r²SCAN gives vacancy-mediated Mn diffusion in HfC (space group Fm-3m) (substitutional on the Hf site, paired with V_Hf) a Bader charge of Mn (in the lowest state) of 1.23 e, a magnetic moment of Mn (in the lowest state) of 2.70 μB, a relaxation volume (in the lowest state) of -4.0 Å³ and a shortest Mn-C distance (in the lowest state) of 2.06 Å. r²SCAN gives vacancy-mediated Mn diffusion in RuTi (space group Pm-3m) (substitutional on the Ru site, paired with V_Ru) a Bader charge of Mn (in the lowest state) of -0.77 e, a magnetic moment of Mn (in the lowest state) of 0 μB, a relaxation volume (in the lowest state) of -6.2 Å³, a shortest Mn-Ti distance (in the lowest state) of 2.61 Å and a shortest Mn-Ru distance (in the lowest state) of 3.06 Å.